## Cu2Al2SeS3 in C2, holes
HSE06 + SOC results
maximum power factor divided by relaxation time at 300 K with a Seebeck coefficient magnitude of at least 100 μV/K: 11 ×10¹⁰ W/(m K² s)